Calculated properties

Compound  Space group  Method  Energy of mixing ΔE_mix (reference states: VCoSi and MoCoSi, both in space group F-43m) [meV atom⁻¹]
VMoCo2Si2  P-4m2  MACE-MPA-0 (machine-learned potential)  11.77